DFT results

We ran HSE06 on the F_O-Ge_La associate in hexagonal La₂O₃ (charge +1, spin 1/2, on the O site with 6 La at a mean 2.73 Å, about Cs symmetry, nucleus: La with 7 O at 2.36 to 2.78 Å, 3.92 Å from the atom with the most spin, mean of 2 alike) (remark: this charge is never the stable one; the isotropic part lacks core polarization) and found that its principal ¹³⁹La hyperfine coupling of smallest magnitude is 7.88 MHz, its intermediate-magnitude principal value of the HFC tensor A(¹³⁹La) is 8.10 MHz and its ¹³⁹La A-tensor principal component (largest in magnitude) is 12.0 MHz.